[LDA] cubic Li₂S: mean electron effective mass = 0.35 electron masses